Calculated properties

1. CC(O)CCHO adsorbed on Ir(100): RPBE//rev-vdW-DF2 (remark: the same calculation in rev-vdW-DF2 missed its lab check) E_form (ref. CH4(g), H2O(g), H2(g)) 6.74 eV